Computed values

| Compound | Theory | Spin multiplicity of the ground state |
|---|---|---|
| gaseous W(CH2SiH2CH2SiH2Cl)Cl4 | ωB97M-V//ωB97X-D3(BJ) | 2 |